Formula & Space group & System & Theory & Result \\
\hline
ZrVS4 & P-6m2 & -1% biaxial strain in the (0001) plane & LDA & magnetic moment 0.08 μB/atom \\
Rb3NaLi4S4 & P-43m & - & PET-OMAD-S+D3(BJ) (machine-learned potential) & lowest q = 0 optical phonon frequency ν$_{opt}$ (minus sign if imaginary) -124.4 cm^-1 \\